[DFT (r2SCAN)] Rh₅₃Gd₂₅ [#146]: largest atomic moment = 7.11 μB, magnetisation = 1.47 T, size of the spin polarisation at Fermi level = 8 %